Simulation summary

[r²SCAN] WAl₁₂ (P3): volume = 16 A^3/atom
[r2SCAN+U] NiSb2O4 (P42/mbc): formation enthalpy = -1.4 eV/atom
[r²SCAN] ZrSiO(100) (P4/nmm): work function = 4.1 eV
[r2SCAN+rVV10] Sc₂Sn₃Br₁₂ (P2₁/m): formation enthalpy = -1.3 eV/atom
[r²SCAN] Pt7Zn (Fm-3m): net magnetic moment μ = 0.0 μ_B/atom
[r²SCAN] strontium pyrotantalate (Sr₂Ta₂O₇) (Fd-3m), face: (0 0 1): (001) surface energy (lowest-energy termination) = 1.09 J m⁻²
[r2SCAN+D4] BiTeI (P3m1): net magnetic moment μ = 0.0 μ_B/atom
[r²SCAN] Sr₄AgO₄(O₂) (C2/c): volume = 15 A^3/atom
[r²SCAN] InAlO₃ (P6₃/mmc): shear modulus of elasticity = 99 GPa, elastic modulus = 256 GPa
[r²SCAN] HfZr₂N(061) (Cmc2₁): γ_surf = 1.9 J m⁻²
[r²SCAN] NaHoSe2 (R-3m): r2SCAN-calculated ε_inf = 5.47
[r2SCAN+rVV10] ordered WTe₁.₅Se₀.₅ (Pm): mass density = 9.00 g/cm^3, energy relative to the most stable decomposition products = 17 meV/atom, E_coh = 4.72 eV/atom, N(EF) = 0.17 per eV per atom
[r²SCAN] CrRu₁₁AlGe₁₁(0001) (P3): γ_surf = 1.8 J m⁻²
[the study of doping limits (r2SCAN, against HSE06's band edges)] lanthanum(III) molybdate (La₂Mo₃O₁₂) (C2/c): p-type doping limit above the VBM = 2.53 eV
[r²SCAN] LiY₂CuSe₄ (Pmn2₁): net magnetic moment μ = 0.0 μ_B/atom
[r²SCAN] monoclinic gallium oxide: mass density = 5.90 g/cm^3, energy relative to the most stable decomposition products = -333 meV/atom, E_coh = 4.88 eV/atom [lab value: density = 5.88 g/cm³ (beta), cohesive energy = 4.94 eV per atom (heats of formation)]
[r²SCAN] 3R-AgRhO₂: net magnetic moment μ = 0.0 μ_B/atom
[DD-RSH-CAM with spin-orbit coupling] RbBaZrNbO₆ (R-3m): calculated band gap Eg = 4.7 eV
[r²SCAN] Ti6Ta3Au4C6 (R-3m): bulk elastic modulus = 199 GPa
[r²SCAN] Zr₄NbHgCdTlB₈ (P31m): net magnetic moment μ = 0.0 μ_B/atom
[HSE] RbCu9ZnMnSb4S13 (C2) (remark: the magnetic order is undecided): net magnetic moment μ = 0.2 μ_B/atom
[r²SCAN] Ni₄Pt₄Cu₆Sb₅ (I-4): net magnetic moment μ = 0.0 μ_B/atom
[r²SCAN] ordered Zr₂W₁.₅Mo₁.₅Re(11-20) (R-3m): γ_surf = 3.0 J m⁻²
[r²SCAN] Rb3BiO3 (P213): net magnetic moment μ = 0.0 μ_B/atom